{"formula": "Y₄CTe₂", "sg": "C2/m", "xc": "PET-OMAD-S (machine-learned potential)", "remark": "without LO-TO splitting", "highest optical phonon frequency at Γ [cm^-1]": 436}
{"formula": "LaAu₂ZnAl₂", "sg": "C2/m", "case": "nickel at the gold position, 1 out of 8", "xc": "r²SCAN", "N(E) within ~0.4 eV of EF [states/eV per atom]": 0.468}
{"formula": "MgMnPd₆", "sg": "I4mm", "xc": "r²SCAN", "a [Å]": 3.921, "unit-cell parameter c [Å]": 15.66}
{"formula": "MgPt₂Si₂", "sg": "C2/m", "case": "neutral interstitial carbon atom, 30-atom cell, μi = μi(pure element)", "xc": "HSE", "remark": "doubtful: it includes the strain energy of another functional's geometry", "formation energy E_f [eV]": 2.70}
{"formula": "In₂Ga₃N₅", "sg": "I4̄m2", "case": "neutral gallium interstitial, 50-atom cell, μi = μi(pure element)", "xc": "r2SCAN+D3(BJ)", "formation energy E_f [eV]": 5.82}
{"formula": "V₃SiC(110)", "sg": "Cmcm", "case": "slab thickness = 11.5 Å", "xc": "HISS", "theoretical band-gap energy [eV]": 0.00}
{"formula": "MgB₂S₄", "sg": "I4/m", "xc": "r2SCAN+D3(BJ)-ATM", "V/N [Å^3/atom]": 17.1}
{"formula": "Ti₄Mo₂Ge₅", "sg": "C2/c", "xc": "GGA-PBEsol", "N(E) within ~0.4 eV of EF [states/eV per atom]": 0.619}
{"formula": "MnFe₆Pt₃Ni₄", "sg": "P4mm", "xc": "PET-OMat-S (machine-learned potential)", "E_f [eV/atom]": -0.11}
{"formula": "PtCoO2", "sg": "R-3m", "case": "Sb substituting for Co, 1 in 7", "xc": "HSE", "N(E) within ~0.4 eV of EF [states/eV per atom]": 0.329}
{"formula": "CrCo₂GaC", "sg": "P4/mmm", "case": "neutral carbon vacancy, 30-atom cell, μi = μi(pure element)", "xc": "HSE", "remark": "doubtful: it includes the strain energy of another functional's geometry", "formation energy E_f [eV]": -1.13}
{"formula": "Ba2CdP2", "sg": "Cmc21", "case": "(100) surface, 8.9 Å film", "xc": "r²SCAN", "ionization energy [eV]": 3.31}